r²SCAN+rVV10 predicts that Cr2SeCl2 in P6_3/mmc, hexagonal (remark: the magnetic order is undecided) has a magnetic moment of 1.60 μB/atom.

r²SCAN+rVV10 gives Sr3Sn3Bi in Cmcm, orthorhombic a magnetic moment of 0.00 μB/atom.